compound & symmetry & system & method & volume [Å³/atom] \\
\hline
trinickel silicide & Pm-3m & at p = 2.5 GPa & revPBE & 10.8 \\